Within DFT (PBEsol), MgZn<sub>4</sub>O<sub>5</sub> [I-4] ((001) in-plane biaxial strain of +1%) is found to have a strain normal to the (001) plane of -1.566 %.

Within rev-vdW-DF2, rock-salt ZrN [Fm-3m] is found to have a density of states within about 0.2 eV of the Fermi level of 0.331 states/eV per atom and a mean Fermi velocity of 10.27 10⁵ m/s.

Ca<sub>2</sub>NbSnO<sub>6</sub> [P4/mmm] was studied in DFT (LDA), where its density of states within about 0.2 eV of the Fermi level equals 0.324 states/eV per atom.

AuBi<sub>2</sub> [P6/mmm] was studied in DFT (PBE) (remark: doubtful: the cell is unstable against strain in DFT), where its elastic constant C11 equals 62.95 GPa, its elastic constant C12 equals 84.21 GPa, its elastic constant C13 equals 26.66 GPa, its elastic constant C33 equals 126.6 GPa and its elastic constant C44 equals -10.41 GPa.

Zn<sub>2</sub>AsI [P-6m2] (under 1 GPa pressure) was studied in DFT (LDA), where its theoretical band gap equals 0.00 eV.

ZrTi<sub>3</sub>Si<sub>4</sub> [Pmm2] was studied in DFT (PBE) (remark: doubtful: it includes the strain energy of another functional's geometry), where its energy of formation equals -0.51 eV per atom.

Hg<sub>4</sub>Se<sub>3</sub>Te [P3m1] was studied in Stillinger-Weber (force field), where its bulk modulus equals 48 GPa.

orthorhombic LaYO<sub>3</sub> was studied in DFT (r2SCAN), where its theoretical smallest direct gap equals 5.044 eV.

Within DFT (r2SCAN), Ge<sub>3</sub>Si<sub>5</sub> [Cm] ((100) in-plane biaxial strain of +1.5%) is found to have an energy relative to the unstrained cell of 5.257 meV/atom and a mean in-plane stress, positive in tension of 2.620 GPa.

Within DFT (PBEsol), Al<sub>6</sub>P<sub>5</sub>N [P31m] ((0001) in-plane biaxial strain of +1.2%) is found to have a lowest optical phonon at the zone centre (negative if imaginary) of 110.7 cm⁻¹, a mean electronic relative permittivity of 8.506 and a long-wavelength refractive index (mean over directions) of 2.916.

ZrTiN<sub>2</sub> [Pmmn] was studied in DFT (PBE), where its lattice constant a equals 3.082 Å, its lattice constant b equals 5.321 Å, its lattice constant c equals 5.305 Å, its density equals 6.379 g/cm³ and its mean distance to the nearest neighbour equals 2.184 Å.

Within DFT (LDA), L11 NiCu [R-3m] (uniaxial [1-100] strain of -1.6%) is found to have a lattice constant a of 2.417 Å, a lattice constant c of 12.09 Å, a density of 9.848 g/cm³, a mean distance to the nearest neighbour of 2.417 Å, a shortest distance from Cu to its first shell of neighbours of 2.417 Å and a longest distance from Cu to its first shell of neighbours of 2.461 Å.

Within DFT (r2SCAN), Ca<sub>3</sub>FeF<sub>8</sub> [Cmcm] is found to have a largest spin moment on one atom of 3.720 μB.

Measurements on GaInO3 (C2/m) find a band gap of 3.3 eV (β-Ga2O3 type, approximate). Within DFT (PBEsol), monoclinic GaInO<sub>3</sub> is found to have a theoretical smallest direct gap of 1.403 eV.

Within GW (G₀W₀@PBE), vacancy-ordered double perovskite Rb<sub>2</sub>TeCl<sub>6</sub> is found to have a theoretical smallest direct gap of 4.577 eV.

Within MACE-MPA-0 (machine-learned potential), zircon-type ScAsO<sub>4</sub> [I4<sub>1</sub>/amd] is found to have a volume of 12.1 Å³ per atom.

BaMnGe [P4/nmm] was studied in MACE-MPA-0 (machine-learned potential) (remark: doubtful: it relaxed to a cell whose proportions differ from the given one's by over 8%), where its energy of formation equals -0.28 eV per atom.

Within PBE+U, Gd5Ru3Ga2 [I213] is found to have a net moment of 3.60 μB per atom.

In experiments on NaTaO3 (perovskite, Pnma), the band gap is 4.0 eV (powder, solid-state synthesis at 850 °C). cubic NaTaO<sub>3</sub> was studied in WC, where its theoretical smallest direct gap equals 3.043 eV.

Within DFT (PBE), RuCo<sub>2</sub>NiSi<sub>8</sub> [P4/mmm] (under 4 GPa pressure) is found to have a theoretical band gap of 0.00 eV.

CoAl<sub>3</sub> [Pm-3m] (uniaxial [111] strain of +3%) was studied in DFT (PBE), where its theoretical band gap equals 0.00 eV.

YScIn2N4 [Fmmm] (+3% uniaxial strain along [010], other dimensions held) was studied in vdW-DF, where its mean electron mass equals 0.15 electron masses.

Within PBE+D3(BJ), NbSSe [P-3m1] (P-3m1 order with 10% unlike pairs) is found to have an energy relative to the P-6m2 order with 30% unlike pairs of -6.873 meV/atom.

Within revPBE, CSi<sub>3</sub> [P-4m2] is found to have a density of states within about 0.2 eV of the Fermi level of 0.139 states/eV per atom.

Within TPSS, Al<sub>4</sub>PAs<sub>3</sub> [P3m1] (remark: doubtful: it includes the strain energy of another functional's geometry) is found to have an energy of formation of -0.52 eV per atom.

Within MS2, orthorhombic GeSe (uniaxial [001] strain of -4.5%) is found to have a mean electron mass of 0.23 electron masses.

Within PET-OMAD-S (machine-learned potential), KCu<sub>2</sub>BN<sub>2</sub> [I4/mmm] (remark: without LO-TO splitting) is found to have a top optical phonon of 1611 cm⁻¹.

Within DFT (LDA), AuBi<sub>3</sub> [Fm-3m] (remark: doubtful) is found to have a density of states within about 0.2 eV of the Fermi level of 0.663 states/eV per atom and a mean Fermi velocity of 7.446 10⁵ m/s.

Within DFT (PBEsol), an isolated sheet of BiSbTe<sub>3</sub> is found to have an ionization potential of 5.14 eV.

Within DFT (PBEsol), InGaAl₄As₆ [C222] is found to have a hole mass (harmonic mean over directions) of 0.180 m_e.

NaLiSiH<sub>6</sub> [F-43m] (uniaxial [111] strain of -0.5%) was studied in PET-OMAD-S (machine-learned potential), where its lowest optical phonon at the zone centre (negative if imaginary) equals -147.6 cm⁻¹.

Within HSE03, α-BeCl<sub>2</sub> [Ibam] ((001) in-plane biaxial strain of +2.4%) is found to have a theoretical band gap of 7.69 eV.